Simulation summary

We ran GGA-PBEsol on a neutral vacancy on the arsenic sublattice (VAs) (site 4 of 5) in ordered Ga₀.₄In₀.₆As in Cm (40-atom simulation cell) (remark: doubtful) and found that its total spin moment per cell is 0.316 μB and its maximum spin magnetic moment on a single atom is 0.017 μB.
When sulfur on the phosphorus site (SP) (next to 4 Al) in InAl₂P₂As in P3m1 (on 1 of 8 sublattice sites) is calculated with GGA-PBEsol (remark: doubtful), the total spin moment per cell is 0.218 μB and the maximum spin magnetic moment on a single atom is 0.007 μB.